Computed values

1. Cs2NaEuBr6 in Fm-3m: r²SCAN+rVV10 energy of formation -1.96 eV/atom
2. LiHS in No. 40: HSE energy of formation -0.85 eV/atom; vs experiment: LiHS (phase not stated): formation enthalpy = -60.1 kcal/mol (298 K)
3. ZnMnF₄ in No. 65: r²SCAN+U net moment 0.00 μB/atom
4. PdBr₄ in No. 65: rev-vdW-DF2 energy of formation -0.18 eV/atom
5. Pr₂Fe₃B₁₂ in No. 25: GGA-PBE energy of formation -0.29 eV/atom
6. MnFeSb₂ in No. 164: GGA-PBE net moment 0.85 μB/atom
7. Na₄(O₂)(OH)₂ in No. 64: r²SCAN+rVV10, harmonic lowest optical phonon at Γ (negative if imaginary) by r2SCAN 67 cm⁻¹, highest phonon at Γ without the LO shift by r2SCAN 3729 cm⁻¹, lowest phonon among the waves that double the cell (negative if imaginary) by r2SCAN 38 cm⁻¹, most imaginary phonon (negative, or 0 if there is none) by r2SCAN 0 cm⁻¹, top of the phonon spectrum by r2SCAN 3729 cm⁻¹, mean phonon frequency by r2SCAN 534 cm⁻¹
8. Cs₅PtSeI in No. 160, spin-paired calculation: r²SCAN volume 45.6 Å³/atom